First-principles data

- Fe2O(CO3)2 in C2/c: r²SCAN + spin-orbit coupling m_orb(Fe) for M ∥ b 0.017 Bohr magnetons, mL(Fe) with the spin axis along [1 0 −0.02] 0.017 Bohr magnetons
- FePd5Ga2 in Pbam: r²SCAN + spin-orbit coupling orbital moment per Fe atom (M ∥ c) 0.042 Bohr magnetons, m_orb(Fe) for M ∥ b 0.059 Bohr magnetons
- Sc3MnIn3Ge2 in P-62m: r²SCAN + spin-orbit coupling orbital moment per Mn atom (M ∥ c) 0.010 Bohr magnetons, m_orb(Mn) for M ∥ a 0.015 Bohr magnetons
- monoclinic SrMn(AsO4)2 in #12: r²SCAN + spin-orbit coupling mL(Mn) with the spin axis along [−0.67 0.15 1] -0.016 Bohr magnetons, mL(Mn) with the spin axis along [1 −0.47 0.85] -0.016 Bohr magnetons
- monoclinic NaPbMnCl6 in #5: r²SCAN + spin-orbit coupling mL(Mn) with the spin axis along [1 0 −0.94] -0.006 Bohr magnetons, m_orb(Mn) for M ∥ b 0.004 Bohr magnetons
- C16H20Cl2FeMnN6O2 in P-1: r²SCAN + spin-orbit coupling mL(Mn) with the spin axis along [−0.79 1 0.07] 0.003 Bohr magnetons, mL(Mn) with the spin axis along [−0.20 −0.28 1] 0.004 Bohr magnetons
- rhombohedral Hf2TaMn9 in #166: r²SCAN + spin-orbit coupling mL(Hf) with the spin axis along [0.50 1 −0.03] -0.026 Bohr magnetons, m_orb(Hf) for M ∥ a -0.023 Bohr magnetons
- tetragonal MoFeNi2 in #139: r²SCAN + spin-orbit coupling orbital moment per Mo atom (M ∥ c) 0.011 Bohr magnetons, m_orb(Mo) for M ∥ a 0.008 Bohr magnetons, m_orb(Fe) for M ∥ a 0.045 Bohr magnetons
- tetragonal LaFeGe in #129: r²SCAN + spin-orbit coupling orbital moment per Fe atom (M ∥ c) 0.073 Bohr magnetons
- tetragonal Ru2MnAl in #123: r²SCAN + spin-orbit coupling orbital moment per Ru atom (M ∥ c) 0.025 Bohr magnetons, orbital moment per Mn atom (M ∥ c) 0.030 Bohr magnetons, m_orb(Ru) for M ∥ a 0.018 Bohr magnetons, m_orb(Mn) for M ∥ a 0.023 Bohr magnetons
- tetragonal CrPd6Te in #123: r²SCAN + spin-orbit coupling orbital moment per Cr atom (M ∥ c) 0.017 Bohr magnetons, m_orb(Cr) for M ∥ a 0.022 Bohr magnetons
- trigonal LiTl3Mn2Cl8 in #164: r²SCAN + spin-orbit coupling mL(Mn) with the spin axis along [0.50 1 −0.78] 0.005 Bohr magnetons, m_orb(Mn) for M ∥ a 0.006 Bohr magnetons
- O3-type NaCrS2: r²SCAN + spin-orbit coupling orbital moment per Cr atom (M ∥ c) -0.016 Bohr magnetons, m_orb(Cr) for M ∥ a -0.017 Bohr magnetons
- tetragonal MnFe4Pd15 in #123: r²SCAN + spin-orbit coupling orbital moment per Mn atom (M ∥ c) 0.013 Bohr magnetons, m_orb(Mn) for M ∥ a 0.013 Bohr magnetons
- cubic FeIrAl2 in #225: r²SCAN + spin-orbit coupling orbital moment μL of Fe with magnetisation parallel to [1 1 −1] 0.024 Bohr magnetons, orbital moment μL of Al with magnetisation parallel to [1 1 −1] -0.004 Bohr magnetons, orbital moment μL of Fe with magnetisation parallel to [1 −1 0] 0.016 Bohr magnetons, orbital moment μL of Al with magnetisation parallel to [1 −1 0] 0.002 Bohr magnetons
- monoclinic La2Fe5B4 in #12: r²SCAN + spin-orbit coupling mL(La) with the spin axis along [0.69 0 1] -0.007 Bohr magnetons, orbital moment μL of La with magnetisation parallel to [2 0 −3] -0.006 Bohr magnetons
- triclinic Cs3MnO3 in #2: r²SCAN + spin-orbit coupling mL(Mn) with the spin axis along [1 0.19 −0.23] -0.002 Bohr magnetons
- hexagonal YMn6Si6 in #191: r²SCAN + spin-orbit coupling orbital moment per Mn atom (M ∥ c) 0.022 Bohr magnetons, m_orb(Mn) for M ∥ a 0.015 Bohr magnetons
- FeAgZn in P4/nmm: r²SCAN + spin-orbit coupling orbital moment per Fe atom (M ∥ c) 0.063 Bohr magnetons, m_orb(Fe) for M ∥ a 0.050 Bohr magnetons
- Ca2ZrNi9 in R-3m: r²SCAN + spin-orbit coupling orbital moment per Zr atom (M ∥ c) -0.006 Bohr magnetons, m_orb(Zr) for M ∥ a -0.007 Bohr magnetons
- CoRhGa2 in Fm-3m: r²SCAN + spin-orbit coupling m_orb(Co) for M ∥ a 0.047 Bohr magnetons
- MnVF4 in Cmmm: r²SCAN + spin-orbit coupling orbital moment per Mn atom (M ∥ c) 0.002 Bohr magnetons, m_orb(Mn) for M ∥ a 0.002 Bohr magnetons
- MnCoRhGa in F-43m: r²SCAN + spin-orbit coupling orbital moment μL of Mn with magnetisation parallel to [1 −1 1] 0.020 Bohr magnetons, orbital moment μL of Co with magnetisation parallel to [1 −1 1] 0.038 Bohr magnetons, orbital moment μL of Mn with magnetisation parallel to [110] 0.021 Bohr magnetons, orbital moment μL of Co with magnetisation parallel to [110] 0.039 Bohr magnetons
- rhombohedral Ag2Mn(BO3)2 in #148: r²SCAN + spin-orbit coupling orbital moment per Mn atom (M ∥ c) -0.014 Bohr magnetons, mL(Mn) with the spin axis along [1 −0.85 0] -0.015 Bohr magnetons